{"compound": "(100) orthorhombic CdHg4S2Se3 surface", "space_group": "Imm2", "system": "6.4 Å thin film", "method": "hybrid DFT (HSE06)", "calculated band gap [eV]": 1.6}